Computed values

YTaAl (space group P4/nmm, #129) by optB86b-vdW -> electronic density of states near the Fermi level (within about 0.2 eV) 0.828 states/eV per atom
RhCoNiAl3 (space group P3m1) by optB88-vdW -> electronic density of states near the Fermi level (within about 0.2 eV) 0.697 states/eV per atom, maximum local spin moment 0.000 Bohr magnetons
K₃Sb₂ (space group C2/c, #15), (110) facet, 12.9 Å slab by GGA-PBEsol -> electronic density of states near the Fermi level (within about 0.2 eV) 0.686 states/eV per atom
Pd5Sn (space group Cmmm) by rev-vdW-DF2 -> electronic density of states near the Fermi level (within about 0.2 eV) 0.696 states/eV per atom
AuSn (space group Pnma, #62), (100) facet, 13.0 Å slab by TM (remark: doubtful) -> electronic density of states near the Fermi level (within about 0.2 eV) 0.383 states/eV per atom
Ti₂NbCN₂ (space group I4/mmm, #139), (110) facet, 8.6 Å slab by r2SCAN-L -> electronic density of states near the Fermi level (within about 0.2 eV) 0.455 states/eV per atom
YNi4Sn6 (space group I-42m), (001) surface, 9.3 Å film by optPBE-vdW -> electronic density of states near the Fermi level (within about 0.2 eV) 0.603 states/eV per atom
YPtPdIn (space group F-43m, #216) by HSEsol -> electronic density of states near the Fermi level (within about 0.2 eV) 0.399 states/eV per atom, mean magnitude of the group velocity on the Fermi surface 8.492 10⁵ m/s
hexagonal ScRuSi, (10-10) facet, 17.8 Å slab by HSE -> electronic density of states near the Fermi level (within about 0.2 eV) 0.218 states/eV per atom
MgYPt₂ (space group Fm-3m, #225) by r2SCAN+SOC -> electronic density of states near the Fermi level (within about 0.2 eV) 0.488 states/eV per atom, mean magnitude of the group velocity on the Fermi surface 7.293 10⁵ m/s
MgHfAs₂ (space group R-3m, #166) by r2SCAN+D3(BJ) -> electronic density of states near the Fermi level (within about 0.2 eV) 0.147 states/eV per atom
Au₄ZnGe (space group Fddd, #70), (010) facet, 4.5 Å slab by r²SCAN -> electronic density of states near the Fermi level (within about 0.2 eV) 0.381 states/eV per atom
CaPd₂NiGa₄ (space group R-3m, #166), (10-10) facet, 3.6 Å slab by HSE -> electronic density of states near the Fermi level (within about 0.2 eV) 0.484 states/eV per atom
La₂AuZnSi₂ (space group P-6m2, #187), (11-20) facet, 10.6 Å slab by r²SCAN -> electronic density of states near the Fermi level (within about 0.2 eV) 0.605 states/eV per atom
Ca₄PtAu (space group P4/mmm, #123), (101) facet, 8.1 Å slab by HSE -> electronic density of states near the Fermi level (within about 0.2 eV) 0.411 states/eV per atom
Ti₃Fe₂Ga (space group P4/mmm, #123), (110) facet, 4.1 Å slab by GGA-PBEsol -> electronic density of states near the Fermi level (within about 0.2 eV) 0.847 states/eV per atom
Zr₂NbIn (space group P4/mmm, #123), (110) facet, 7.5 Å slab by r2SCAN+D3(BJ) -> electronic density of states near the Fermi level (within about 0.2 eV) 1.105 states/eV per atom
Sr4In2Ga (space group R-3m), (10-11) surface, 9.5 Å film by BEEF-vdW -> electronic density of states near the Fermi level (within about 0.2 eV) 1.326 states/eV per atom
AgCu2Al2 (space group P4/mbm), (100) surface, 10.7 Å film by HISS -> electronic density of states near the Fermi level (within about 0.2 eV) 0.141 states/eV per atom
Ir2CoZn, (110) film, about 8 Å thick, with Ru for the outermost Co by r²SCAN -> electronic density of states near the Fermi level (within about 0.2 eV) 0.832 states/eV per atom, spin polarization P close to the Fermi level -6.61 %, maximum local spin moment 1.993 Bohr magnetons
MnCu4S5 (space group I-4), (100) surface, 12.1 Å film by vdW-DF2 -> electronic density of states near the Fermi level (within about 0.2 eV) 0.435 states/eV per atom, spin polarization P close to the Fermi level 41.78 %, maximum local spin moment 2.034 Bohr magnetons
TiNi2Al (space group Fm-3m), (110) surface, 4.1 Å film by GGA-PBEsol -> electronic density of states near the Fermi level (within about 0.2 eV) 1.132 states/eV per atom
Y₂Pt₆Al (space group C2/m, #12), (001) facet, 6.0 Å slab by optB88-vdW -> electronic density of states near the Fermi level (within about 0.2 eV) 0.584 states/eV per atom
PtTe₂ (space group P6₃mc, #186), two-dimensional (2D) nanosheet, 3L by r2SCAN+rVV10 -> electronic density of states near the Fermi level (within about 0.2 eV) 0.240 states/eV per atom